Simulation summary

- single Pt adatom on clean Si(100)-p(2×2) with buckled dimers, including any reaction with the surface: PBEsol (remark: the same calculation in r2SCAN+rVV10 missed its lab check; an atom lies within the surface; it reacts with the surface, and a lower structure may well be missing; the program warned about an electronic state) binding energy against the free atom (positive if bound) 6.21 eV